Calculated properties

r2SCAN+rVV10 run on ordered In0.5Al0.5Te (space group R3m, no. 160) finished: calculated density = 4.96 g cm⁻³, formation energy with respect to competing phases = 21 meV per atom, cohesive energy (E_coh) = 3.28 eV per atom
r2SCAN+U run on Ti2GeO5 (space group P4/nmm, no. 129) finished: calculated density = 3.26 g cm⁻³, formation energy with respect to competing phases = 195 meV per atom
r2SCAN+rVV10 run on Cs4CuGaTe4 (space group Pban) finished: calculated density = 4.70 g cm⁻³, formation energy with respect to competing phases = 22 meV per atom, cohesive energy (E_coh) = 3.00 eV per atom
r2SCAN+U+rVV10 run on Al2NbWO4Cl8 (space group C2/m) finished: calculated density = 3.73 g cm⁻³, formation energy with respect to competing phases = 102 meV per atom
r2SCAN meta-GGA run on Sr3Tm2Si5 (space group Cmcm) finished: calculated density = 5.05 g cm⁻³, formation energy with respect to competing phases = 76 meV per atom, DOS at the Fermi level = 0.39 per eV per atom
r2SCAN+U run on CsWTcO5F (space group Imma, no. 74) finished: calculated density = 6.15 g cm⁻³
r2SCAN+rVV10 run on titanium germanide Ti5Ge2 (space group Pnma, no. 62), treated as non-magnetic finished: calculated density = 5.57 g cm⁻³, cohesive energy (E_coh) = 5.21 eV per atom, DOS at the Fermi level = 0.649 per eV per atom
r2SCAN+U+rVV10 run on copper iron rhodium oxide CuFeRh2O5 (space group P63/mmc, no. 194) finished: calculated density = 6.66 g cm⁻³, formation energy with respect to competing phases = 43 meV per atom
r2SCAN meta-GGA run on zinc gold fluoride ZnAuF3 (space group Pmn21, no. 31) finished: calculated density = 7.91 g cm⁻³, formation energy with respect to competing phases = 64 meV per atom, cohesive energy (E_coh) = 3.32 eV per atom
GGA-PBEsol run on NiPd3 intermetallic (space group P63/mmc, no. 194) finished: calculated density = 11.46 g cm⁻³, formation energy with respect to competing phases = 60 meV per atom, DOS at the Fermi level = 2.03 per eV per atom
r2SCAN meta-GGA run on SrCu3SbO5 (space group C2/c, no. 15) finished: calculated density = 5.40 g cm⁻³, formation energy with respect to competing phases = 74 meV per atom, cohesive energy (E_coh) = 4.46 eV per atom
r2SCAN meta-GGA run on CrAgAl2 intermetallic (space group P4/mmm, no. 123) finished: calculated density = 5.88 g cm⁻³, formation energy with respect to competing phases = 84 meV per atom, cohesive energy (E_coh) = 3.47 eV per atom, DOS at the Fermi level = 0.24 per eV per atom